Computed values

Y2(CO3)3 (space group I213), interstitial O by HSE06 -> (-1/-2) double acceptor level above the valence band 4.08 eV, (-1/-2) double acceptor level below the conduction band 3.65 eV
BaSrO2 (space group R-3m, #166), Sr vacancy by HSE06 -> (-1/-2) double acceptor level above the valence band 0.70 eV, (-1/-2) double acceptor level below the conduction band 3.30 eV
Cu2HgSiTe3S (space group Cm, #8), S vacancy by HSE06 -> (0/-1) acceptor level above the valence band 0.69 eV, (0/-1) acceptor level below the conduction band 0.09 eV, (-1/-2) double acceptor level above the valence band 0.78 eV, (-1/-2) double acceptor level below the conduction band 0.00 eV
zinc-blende GaAs (space group F-43m), Cr on Ga's site by HSE06 -> (+1/0) donor level above the valence band 0.01 eV, (+1/0) donor level below the conduction band 1.34 eV, (0/-1) acceptor level above the valence band 0.67 eV, (0/-1) acceptor level below the conduction band 0.68 eV; vs experiment: GaAs (F-43m): defect level above the valence band = 0.4 eV (for Cr, donor, substitutional, absorption photoionization), defect level above the valence band = 0.5 eV (for Cr, hole trap, donor-like, Cr3+/Cr4+ level of isolated Cr on Ga site, approximate, photocapacitance and DLTS), defect level above the valence band = 0.79 eV (for Cr, deep acceptor), defect level below the conduction band = 0.75 eV (for Cr, deep acceptor, Ga site)
PrErH2Cl4 (space group P-6m2), Zr on Pr's site by r²SCAN+rVV10 with HSE06 band edges (remark: 4f levels left out) -> (0/-1) acceptor level above the valence band 4.62 eV, (0/-1) acceptor level below the conduction band 0.38 eV
Ba3(PO4)2 (space group R-3m, #166), native O interstitial by r²SCAN with HSE06 band edges -> (+2/+1) double donor level above the valence band 0.40 eV
Ta2Pt3Se8 (space group Pbam), W on Ta's site by HSE06 (remark: further charges may be stable) -> (+1/0) donor level above the valence band 0.95 eV, (+1/0) donor level below the conduction band 0.22 eV
2H-MoS2 (space group P63/mmc), interstitial Cr by r²SCAN+rVV10 with HSE06 band edges (remark: further charges may be stable) -> (+2/+1) double donor level above the valence band 0.21 eV, (+2/+1) double donor level below the conduction band 1.27 eV